Simulation summary

Crystal  Case  Method  Remark  IE (positive polar face) [eV]  IP (P⁻ surface) [eV]  Electron affinity (positive polarization face) [eV]  Depth of the conduction band minimum below the vacuum level of the negative polar face [eV]  Calculated band gap (counting any surface states) [eV]
slab model of the orthorhombic Pca21 ZrO2 (011) surface (free-standing, 8 cation layers)  polar axis c, with 5 H2O taken up on each face per 38 Å² cell  r2SCAN+rVV10  not checked against measurements; some molecules are loosely bound and turn easily; sensitive to the arrangement of H; the k-mesh can miss a band edge  4.60  6.67  1.44  3.51  3.1